First-principles data

* TiHf2Te6 in R-3: r2SCAN+rVV10 lowest ω_opt(Γ) (< 0 if imaginary) 60.14 cm-1
* Al2Na5 in R-3m: HSE lowest ω_opt(Γ) (< 0 if imaginary) 44.48 cm-1
* cubic antiperovskite Ca3GeO in Pm-3m, +0.75% uniaxial strain along [001]: HSE lowest ω_opt(Γ) (< 0 if imaginary) 103.7 cm-1
* Ag2CdSnTe4 in I-42m: PET-OMAD-S+D3(BJ) (machine-learned potential) lowest ω_opt(Γ) (< 0 if imaginary) 25.43 cm-1
* CdSiF6 in R-3, (10-10)-plane biaxial strain: +2%: HSE lowest ω_opt(Γ) (< 0 if imaginary) 76.07 cm-1
* Cu2PtMg3 in P4/mmm: MACE-MPA-0 (machine-learned potential) lowest ω_opt(Γ) (< 0 if imaginary) 84.80 cm-1
* BaCaMg2 in P4/mmm: GGA-PBEsol lowest ω_opt(Γ) (< 0 if imaginary) 25.51 cm-1
* CdSiPBi in I212121: r²SCAN lowest ω_opt(Γ) (< 0 if imaginary) 36.84 cm-1